DFT results

| Crystal | Space group | Theory | Formation energy per atom [eV/atom] |
|---|---|---|---|
| Zr2Ni9Sn | P4/mmm | r2SCAN | -0.32 |
| Cs2HgTl2Te2 | C2/m | r2SCAN+rVV10 | -0.63 |
| Bi2Cu2HfO4S2 | I4/mmm | r2SCAN | -1.54 |
| Tl3Tm2ScS6 | C2/m | r2SCAN | -1.68 |
| FeRuP | Pnma | r2SCAN | -0.39 |
| KPu2S3 | P63/mmc | r2SCAN+rVV10 | -2.01 |
| MgCr2Sb2(PO4)4 | P-1 | r2SCAN+U | -2.26 |
| Cs2HfMo3O12 | C2/c | r2SCAN | -2.49 |